First-principles data

compound; system; theory; remark; ¹⁷O quadrupolar coupling constant C_Q [MHz]; ηQ
a-InGaZnO (In:Ga:Zn = 3:2:1); "O atom (bonded to 2 Ga and 1 Zn; 3.36 Å from the defect) at interstitial H (charge +1; as a hydroxyl; nearest metals Zn at 2.4 Å, Ga at 2.5 Å, Zn at 2.5 Å, In at 2.9 Å and In at 3.1 Å)"; r2SCAN meta-GGA; "such values missed their lab check; a learned potential made the glass"; 5.19; 0.16